gas-phase reaction Hf(CH3)2Cp2 + Si(OH)2(OSiH3)2 → Hf(OSi(OH)(OSiH3)2)(CH3)2Cp + CpH, second reactant: a molecular model of a geminal silanol; surface modeled: silica by transition-state theory with Eckart tunneling on ωB97M-V//ωB97X-D3(BJ) (remark: not checked against measurements; part of the path wasn't followed, so the barrier may be higher) -> log10 of the reaction probability per collision (100 °C, high-pressure limit) -15.3, log10 of the reaction probability per collision (200 °C, high-pressure limit) -13.8, log10 of the reaction probability per collision (300 °C, high-pressure limit) -12.8, log10 of the reaction probability per collision (400 °C, high-pressure limit) -12.1
gas-phase dissociation HfEt(NMe2)2 → HfEt(NMe2) + NMe2 by ωB97M-V//ωB97X-D3(BJ) (remark: not checked against measurements; the spin-orbit correction may lower a closed shell slightly too much) -> bond dissociation energy at 0 K 3.76 eV